First-principles data

HSE06 on r2SCAN geometries predicts that an O atom (bonded to 2 In and 1 Ga; 3.40 Å from the defect) at interstitial H (charge -1; as H on metal; nearest metals Ga at 1.5 Å, Ga at 3.6 Å, Ga at 3.6 Å and Zn at 3.9 Å) in a-InGaZnO4 (low density, 4.75 g/cc) (remark: such values missed their lab check; a learned potential made the glass; usually not the lowest form at this charge; the sign means little, as η is near 1) has a C_Q (e²qQ/h) of ¹⁷O of -4.31 MHz.